Simulation summary

According to DFT-r2SCAN, a 2D sheet of MnAsS₄ has a workfunction of 5.69 eV.